Simulation summary

rev-vdW-DF2 run on interstitial B at the coincidence interface of tetragonal MoSi2(110) with two sheets of graphene, 1 solute per 0.71 nm², 4:13 surface-cell coincidence, twist 13.9°, graphene strain 2.1% and 1.8% (remark: not checked against measurements; an idealized interface, with no sites tried inside the graphene) finished: E_seg at the most stable site, relative to a bulk MoSi₂ interstitial site (negative = bound) = -1.79 eV
r2SCAN meta-GGA run on interstitial oxygen at the (211) twin boundary in C11b MoSi₂, lowest-energy interstitial site, one solute atom per 0.85 nm² (remark: not checked against measurements) finished: ΔE_seg (bulk interstitial reference in MoSi₂, negative = segregation favored) = -2.21 eV
r2SCAN meta-GGA run on interstitial N at the coincidence interface of tetragonal MoSi2(110) with bcc Ta(110), most strongly binding interstitial site, one solute atom every 1.06 nm², supercell of 3:7 surface cells, 24.7° in-plane rotation, 1.4% and -3.1% strain on the Ta side (remark: not checked against measurements; an idealized interface, with no sites tried inside the Ta) finished: ΔE_seg (bulk interstitial reference in MoSi₂, negative = segregation favored) = -5.39 eV
r2SCAN meta-GGA run on interstitial O at the coincidence interface of tetragonal MoSi2(110) with Ru(0001), most strongly binding interstitial site, one solute atom every 1.24 nm², supercell of 7:19 surface cells, 4.2° in-plane rotation, 1.6% and 1.3% strain on the Ru side (remark: not checked against measurements; an idealized interface, with no sites tried inside the Ru) finished: ΔE_seg (bulk interstitial reference in MoSi₂, negative = segregation favored) = -1.62 eV
RPBE run on interstitial N at the coincidence interface of tetragonal MoSi2(110) with Ti(0001), areal solute density 1/0.71 nm⁻², commensurate 4:9 surface cells, θ = 0.1°, ε(Ti) = 2.8%, 2.5% (remark: not checked against measurements; an idealized interface, with no sites tried inside the Ti) finished: E_seg at the most stable site, relative to a bulk MoSi₂ interstitial site (negative = bound) = -5.10 eV
DFT (PBEsol) run on tetragonal-phase MoSi₂(110) / TiN(111) (N-terminated) coincidence interface containing interstitial C, 1 solute per 0.71 nm², 4:9 surface unit cell match, twist angle 0.1°, TiN strain 0.9% and 0.6% (remark: not checked against measurements; an idealized interface, with no sites tried inside the TiN) finished: E_seg at the most stable site, relative to a bulk MoSi₂ interstitial site (negative = bound) = -3.11 eV